When C22H14N2 (P2_1/c, No. 14) (under an applied pressure of 6 GPa) is calculated with HSE06+D3(BJ), the lowest zone-center optical phonon frequency (negative if imaginary) is 63.47 1/cm.
We ran GGA-PBEsol on Ti3SbTe6 (R-3, No. 148) and found that its lowest zone-center optical phonon frequency (negative if imaginary) is 43.87 1/cm.